With r2SCAN, we obtain for Ag<sub>3</sub>PtSr<sub>3</sub> (No. 12) a ΔH<sub>f</sub> of -0.4 eV atom⁻¹.
Calculations on Hf<sub>4</sub>In<sub>5</sub>Mg (No. 123) with r2SCAN yield a N(E<sub>F</sub>) including spin-orbit coupling of 0.47 per eV per atom.
With r2SCAN, we obtain for Co<sub>8</sub>Nb<sub>3</sub>Pt (No. 156) an average Bader volume of Nb of 13.8 Å³, an average Bader volume of Co of 11.6 Å³ and an average Bader volume of Pt of 18.9 Å³.
Calculations on Li<sub>2</sub>SnSe<sub>3</sub>·7H<sub>2</sub>O (No. 2) with r2SCAN+rVV10 shifted to the HSE06 gap yield a refractive index in the long-wavelength limit of 1.91, an ion-clamped dielectric constant of 3.66, a refractive index at 589 nm of 2.01, a long-wavelength birefringence of 0.162, a Δn(589 nm) of 0.236 and an Abbe number (ν<sub>d</sub>) of 11.